crystal & symmetry & system & functional & remark & result \\
\hline
Sr2Bi2O2Te3 & C2/m & (010) surface, 4.2 Å film & WC & - & ionization potential 4.86 eV \\
Mg3MnN3 & P-3 & neutral H interstitial, 42-atom cell, from the pure elements & LDA & doubtful: it includes the strain energy of another functional's geometry & defect formation energy 0.32 eV \\
Hf$_2$TaZr$_3$GaBi$_2$ & Amm2, #38 & - & r2SCAN & - & energy of formation -0.39 eV per atom \\
Ba$_5$Sr$_4$Ca$_4$ & P$\bar{1}$, #2 & neutral V$_\text{Ba}$ defect (site 1 of 3), 26-atom supercell, elemental reference states & r²SCAN+D4 & doubtful: it includes the strain energy of another functional's geometry & defect formation energy 1.08 eV \\
(110)-oriented Hf$_4$PdCu surface & P4/mmm, #123 & 6.7 Å thin film & N12 & - & density of states within about 0.2 eV of the Fermi level 1.096 states/eV per atom \\
Nb$_2$WSi$_3$Ge$_3$ & C2, #5 & - & HSE06 & - & calculated band gap 0.00 eV \\
La$_4$PSb$_2$As & Cmmm, #65 & - & SevenNet-l3i5 (machine-learned potential) & - & energy of formation -1.38 eV per atom \\
Ti$_4$Co$_5$Ir$_3$ & Pm, #6 & - & HSE06 & doubtful: it relaxed to a cell whose proportions differ from the given one's by over 8% & density of states within about 0.4 eV of the Fermi level 0.412 states/eV per atom \\
Ga$_2$Se$_2$Te & Cc, #9 & neutral V$_\text{Te}$ defect, 40-atom supercell, elemental reference states & PET-OMat-S (machine-learned potential) & - & defect formation energy 2.14 eV \\
Hf$_2$Ta$_3$Nb$_2$C$_7$ & I4mm, #107 & B$_\text{C}$ defect (site 6 of 7), 14.3% B doping & r2SCAN & - & density of states within about 0.4 eV of the Fermi level 0.293 states/eV per atom \\
dicobalt carbide & Pnnm, #58 & - & r²SCAN+rVV10 & - & density of states within about 0.4 eV of the Fermi level 0.976 states/eV per atom \\
Pd$_6$AuSb$_2$ & C2/m, #12 & neutral V$_\text{Au}$ defect, calculated in a cell of 36 atoms & HSE06 & - & density of states within about 0.4 eV of the Fermi level 0.326 states/eV per atom \\
lithium hexafluoroplatinate(IV) & P4$_2$/mnm, #136 & neutral H$_\text{i}$ defect, 36-atom supercell, elemental reference states & PBEsol & - & defect formation energy 0.48 eV \\
HfZrMoRh & P4mm, #99 & neutral V$_\text{Hf}$ defect, 32-atom supercell, elemental reference states & PET-OMAD-S (machine-learned potential) & - & defect formation energy 4.24 eV \\
Al$_5$Ge & Cmmm, #65 & neutral B$_\text{i}$ defect, 36-atom supercell, Ge-rich conditions & HSE06 & doubtful: it includes the strain energy of another functional's geometry & defect formation energy 1.01 eV \\
CaCu$_2$As$_2$ & P4/nmm, #129 & - & LDA & - & density of states within about 0.2 eV of the Fermi level 0.282 states/eV per atom \\
(010)-oriented Sr$_5$Si$_4$ surface & C2/m, #12 & 9.6 Å thin film & r2SCAN & - & surface energy 0.89 J/m² \\
Ge11SiC4 & Pm & neutral Si interstitial, 48-atom cell, from the pure elements & r²SCAN+SOC & doubtful: it includes the strain energy of another functional's geometry & defect formation energy 3.07 eV \\
Pt$_3$S$_2$Se$_2$Te$_2$ & P3m1, #156 & neutral Pt$_\text{Te}$ defect (site 2 of 2), calculated in a cell of 36 atoms & r²SCAN+rVV10 & - & density of states within about 0.4 eV of the Fermi level 0.244 states/eV per atom \\
(100)-oriented LaSnSe surface & P4/nmm, #129 & 12.5 Å thin film & r²SCAN+SOC & - & surface energy 0.90 J/m² \\
Ge$_2$ZnO$_2$Br$_2$ & P$\bar{1}$, #2 & - & r²SCAN+rVV10 & - & lattice constant a 3.534 Å; lattice constant b 6.087 Å; lattice constant c 6.798 Å; density 5.097 g/cm³; mean distance to the nearest neighbour 2.154 Å; mean distance from Br to its 2 nearest neighbours 2.598 Å \\
RuCo$_7$Si$_8$ & R3, #146 & neutral V$_\text{Co}$ defect (site 2 of 3), calculated in a cell of 32 atoms & AM05 & - & density of states within about 0.4 eV of the Fermi level 0.477 states/eV per atom \\
HfSTe & Pm, #6 & 2D sheet, thickness of 2 layers & r²SCAN+D3(BJ) & - & mean distance to the nearest neighbour 2.646 Å; height between the outermost atoms 10.22 Å; mean spacing of the layers 6.520 Å \\
VS & P-6m2 & (11-20) surface, 7.8 Å film & LDA & - & density of states within about 0.2 eV of the Fermi level 0.701 states/eV per atom; spin polarisation near the Fermi level 14.31 %; largest spin moment on one atom 1.987 μB \\